Calculations on an O atom (bonded to 1 Ga and 2 Zn; to 1 In, 1 Ga and 1 Zn without the defect; 3.29 Å from the defect) at an O vacancy holding one H (charge -1; as H on metal; the missing O was bonded to 1 In, 1 Ga and 1 Zn; nearest metals In at 1.5 Å, Ga at 1.7 Å, Zn at 1.9 Å, Zn at 3.4 Å and Zn at 3.4 Å) in a-InGaZnO₄ at a low density of 5.24 g/cm³ with HSE06 on r²SCAN geometries (remark: such values missed their lab check; a learned potential made the glass; metals trap two of the electrons, and in HSE06 such forms are almost never as stable as charge +1) yield a ¹⁷O quadrupolar coupling constant C_Q of -4.45 MHz.

Calculations on tricarbonyl(trimethylenemethane)ruthenium adsorbed on 4H-SiC(0001) with each outermost Si atom capped by a single OH (supercell area 0.98 nm², p_gas = 10 Pa) with transition-state theory on r²SCAN+rVV10 (remark: not checked against measurements; on the hexagonally stacked one of this polytype's two terraces) yield a log10 θ_mol,eq (fractional, non-reactive) at 250 °C of -9.1.

Calculations on MoH(ads) on Si-terminated MoSi₂(112), tetragonal phase with RPBE//rev-vdW-DF2 (remark: the same calculation in rev-vdW-DF2 missed its lab check) yield an energy of formation from Mo(s) and H₂(g) of 0.17 eV.

Calculations on an O atom (bonded to 4 Ga; 3.94 Å from the defect) at an O vacancy holding one H (charge -1; as H on metal; the missing O was bonded to 3 Ga; nearest metals Ga at 1.5 Å, Ga at 1.6 Å, Ga at 2.1 Å, Ga at 2.7 Å and Ga at 3.4 Å) in amorphous indium gallium zinc oxide with an atomic ratio of In:Ga:Zn = 1:4:1 with HSE06 on r²SCAN geometries (remark: such values missed their lab check; a learned potential made the glass; metals trap two of the electrons, and in HSE06 such forms are almost never as stable as charge +1) yield a ¹⁷O quadrupolar coupling constant C_Q of 4.45 MHz.

With ωB97X-D3(BJ), we obtain for gaseous ScFCl2⁺ (doublet, cation of: dichlorofluoroscandium) a harmonic frequency 1 of 6 (lowest to highest) of 92 cm-1, a harmonic frequency 2 of 6 (lowest to highest) of 102 cm-1, a harmonic frequency 3 of 6 (lowest to highest) of 216 cm-1, a harmonic frequency 4 of 6 (lowest to highest) of 306 cm-1, a harmonic frequency 5 of 6 (lowest to highest) of 435 cm-1 and a harmonic frequency 6 of 6 (lowest to highest) of 799 cm-1.

With DLPNO-CCSD(T)/CBS//B3LYP-D4 plus ωB97M-V/SMD solvation, we obtain for the Si–F bond-breaking reaction of Si(SiH₃)₃–F, a cluster model for Si following halogen-based etching, with OH⁻(aq) (associative pathway, 3 additional explicit waters, etchant concentration 1 mol/L) (remark: this method missed its lab check; the change with temperature is unreliable; rough, as its top isn't a saddle) a log10 of the per-bond transition state theory rate in s⁻¹ at 80 °C in 1 M etchant of 7.3.

With a mean-field microkinetic model on RPBE//rev-vdW-DF2 (worse than guessing on published processes), we obtain for the Mo₃Si film grown by thermal ALD from successive MoOCl₄, SiH₄ and H₂ exposures, in that order, on Si-terminated Mo₃Si(110) (doses: 10 Pa for 2 s then 100 Pa for 10 s then 100 Pa for 10 s, with 5 s purges) (remark: this model missed its lab check; some by-products' volatility is assumed; saturation is unsure, as dense layers rebuild the surface; no growth of Mo3Si, with solid SiO2 favoured; that may be false, as this functional puts deposition too far uphill; the amount may depend on the film's assumed reach; not yet steady) a net areal density of Mo atoms added per cycle at 100 °C of -0.037 atoms/nm² and a net areal density of Si atoms added per cycle at 100 °C of -0.074 atoms/nm².

Calculations on Co on Hf's site in monoclinic HfO2 (P21/c) (charge 0, spin 5/2, about C1 symmetry, nucleus: Hf with 7 O at 2.04 to 2.24 Å, 3.78 Å from the atom with the most spin) with r²SCAN on HSE06 geometries (remark: hardly checked against measurements for such a metal; a lower, rearranged state exists; the isotropic part lacks core polarization) yield a ¹⁷⁷Hf isotropic hyperfine parameter a_iso of 5.08 MHz and an axial part (A∥ − A_iso)/2 of the ¹⁷⁷Hf hyperfine tensor of 0.55 MHz.